First-principles data

Formula; System; Theory; Remark; Result
gas-phase reaction SiCl4 + CH3C(O)OH → SiCl3OC(CH3)(O) + HCl; -; transition-state theory with Eckart tunneling on CCSD(T)//ωB97X-D3(BJ); "the same calculation in ωB97M-V missed its lab check on rates; part of the path wasn't followed, so the barrier may be higher"; "log10 k_HPL at 100 °C (k in cm³/molecule/s) -24.6; log10 k_HPL at 200 °C (k in cm³/molecule/s) -22.6; log10 k_HPL at 300 °C (k in cm³/molecule/s) -21.2; log10 k_HPL at 400 °C (k in cm³/molecule/s) -20.2"
gas-phase abstraction Si(CH3)3(N(CH3)2) + NH2 → Si(CH2)(CH3)2(N(CH3)2) + NH3; -; transition-state theory with Eckart tunneling on PBE0-D3(BJ)//ωB97X-D3(BJ); -; "log10 k_HPL at 100 °C (k in cm³/molecule/s) -15.1; log10 k_HPL at 200 °C (k in cm³/molecule/s) -14.9; log10 k_HPL at 300 °C (k in cm³/molecule/s) -14.6; log10 k_HPL at 400 °C (k in cm³/molecule/s) -14.5"
the gas-phase insertion Pt(CH3)2(CO)2 + SiCl2 → Pt(SiCl2CH3)(CH3)(CO)2; -; transition-state theory with Eckart tunneling on CCSD(T)//ωB97X-D3(BJ); "the same calculation in ωB97M-V missed its lab check on rates; overstated, as the saddle lies below the reactants; may be far slower at low pressure; its basis overbinds saddles with such heavy atoms, so the barrier is probably too low"; "log10 k_HPL at 100 °C (k in cm³/molecule/s) -13.9; log10 k_HPL at 200 °C (k in cm³/molecule/s) -14.2; log10 k_HPL at 300 °C (k in cm³/molecule/s) -14.4; log10 k_HPL at 400 °C (k in cm³/molecule/s) -14.5"
metathesis reaction RhCl3 + SiH2Cl2 → RhHCl2 + SiHCl3 in the gas phase; -; transition-state theory with Eckart tunneling on PBE0-D3(BJ)//ωB97X-D3(BJ); "not checked against measurements; in ωB97M-V at 300 °C it's limited by collisions, so only an upper bound; a ground state's spin is unsure; needs a change of spin, so may be far slower; overstated, as the saddle lies below the reactants; a second search found a slower path, over a saddle"; "log10(k∞/cm³ molecule⁻¹ s⁻¹) at 100 °C on the singlet surface -9.6; log10(k∞/cm³ molecule⁻¹ s⁻¹) at 200 °C on the singlet surface -9.5; log10(k∞/cm³ molecule⁻¹ s⁻¹) at 300 °C on the singlet surface -9.5; log10(k∞/cm³ molecule⁻¹ s⁻¹) at 400 °C on the singlet surface -9.6"
the gas-phase ligand exchange Rh(hfac)(CO)2 + Si2H6 → RhH(CO)2 + CF3C(O)CHC(CF3)OSiH2SiH3; hfac: hexafluoroacetylacetonate; transition-state theory with Eckart tunneling on r²SCAN-D4//ωB97X-D3(BJ); not checked against measurements; "log10 k_HPL at 100 °C (k in cm³/molecule/s) -31.3; log10 k_HPL at 200 °C (k in cm³/molecule/s) -27.8; log10 k_HPL at 300 °C (k in cm³/molecule/s) -25.5; log10 k_HPL at 400 °C (k in cm³/molecule/s) -23.9"
gas-phase reaction GeClI3 + HI → GeI4 + HCl; -; transition-state theory with Eckart tunneling on CCSD(T)//ωB97X-D3(BJ); "the same calculation in ωB97M-V missed its lab check on rates; its basis overbinds saddles with such heavy atoms, so the barrier is probably too low"; "log10 k_HPL at 100 °C (k in cm³/molecule/s) -34.2; log10 k_HPL at 200 °C (k in cm³/molecule/s) -29.8; log10 k_HPL at 300 °C (k in cm³/molecule/s) -27.0; log10 k_HPL at 400 °C (k in cm³/molecule/s) -24.9"
gas-phase abstraction by NH2 from Ir(N,N'-dimethylacetamidinate)(CO)2, giving Ir(CH3NC(CH3)NCH2)(CO)2 + NH3; Me-amd: N,N'-dimethylacetamidinate; transition-state theory with Eckart tunneling on PW6B95-D3(BJ)//ωB97X-D3(BJ); "not checked against measurements; overstated, as the saddle lies below the reactants"; "log10 k_HPL at 100 °C (k in cm³/molecule/s) -12.5; log10 k_HPL at 200 °C (k in cm³/molecule/s) -12.9; log10 k_HPL at 300 °C (k in cm³/molecule/s) -13.2; log10 k_HPL at 400 °C (k in cm³/molecule/s) -13.3"
metathesis reaction SiH2I2 + In(CH3)3 → SiHI2CH3 + InH(CH3)2 in the gas phase; -; transition-state theory with Eckart tunneling on CCSD(T)//ωB97X-D3(BJ); "not checked against measurements; part of the path wasn't followed, so the barrier may be higher; its basis overbinds saddles with such heavy atoms, so the barrier is probably too low"; "log10 k_HPL at 100 °C (k in cm³/molecule/s) -26.1; log10 k_HPL at 200 °C (k in cm³/molecule/s) -23.9; log10 k_HPL at 300 °C (k in cm³/molecule/s) -22.5; log10 k_HPL at 400 °C (k in cm³/molecule/s) -21.5"
gas-phase silylation Ir(cod)Cp + SiH4 → Ir(SiH3)(cod) + CpH; cod: 1,5-cyclooctadiene; transition-state theory with Eckart tunneling on PBE0-D3(BJ)//ωB97X-D3(BJ); "not checked against measurements; in ωB97M-V at 300 °C it's limited by the products' separation, so only an upper bound; a lower saddle may exist"; "log10 k_HPL at 100 °C (k in cm³/molecule/s) -33.7; log10 k_HPL at 200 °C (k in cm³/molecule/s) -27.9; log10 k_HPL at 300 °C (k in cm³/molecule/s) -24.3; log10 k_HPL at 400 °C (k in cm³/molecule/s) -22.3"
gas-phase abstraction from ReF6 by CH3 to form ReF5 and CH3F; -; transition-state theory with Eckart tunneling on r²SCAN-D4//ωB97X-D3(BJ); "not checked against measurements; strong spin-orbit coupling is left out"; "log10 k_HPL at 100 °C (k in cm³/molecule/s) -10.3; log10 k_HPL at 200 °C (k in cm³/molecule/s) -10.7; log10 k_HPL at 300 °C (k in cm³/molecule/s) -10.8; log10 k_HPL at 400 °C (k in cm³/molecule/s) -10.9"
gas-phase protolysis Rh(EtCp)(cod) + CH3OH → Rh(CH3O)(cod) + EtCpH; EtCpH: 1-ethylcyclopentadiene, cod: 1,5-cyclooctadiene; transition-state theory with Eckart tunneling on r²SCAN-D4//ωB97X-D3(BJ); the same calculation in ωB97M-V missed its lab check on rates; "log10 k_HPL at 100 °C (k in cm³/molecule/s) -28.7; log10 k_HPL at 200 °C (k in cm³/molecule/s) -24.5; log10 k_HPL at 300 °C (k in cm³/molecule/s) -22.4; log10 k_HPL at 400 °C (k in cm³/molecule/s) -21.2"
gas-phase reaction NbH2Cl3 + H2 → NbH3Cl2 + HCl; -; transition-state theory with Eckart tunneling on CCSD(T)//ωB97X-D3(BJ); "the same calculation in ωB97M-V missed its lab check on rates; its basis overbinds saddles with such heavy atoms, so the barrier is probably too low"; "log10 k_HPL at 100 °C (k in cm³/molecule/s) -29.2; log10 k_HPL at 200 °C (k in cm³/molecule/s) -25.6; log10 k_HPL at 300 °C (k in cm³/molecule/s) -23.3; log10 k_HPL at 400 °C (k in cm³/molecule/s) -21.6"